When TaTiCo3Cu (R3m) is calculated with EAM (force field), the compression modulus is 172 GPa.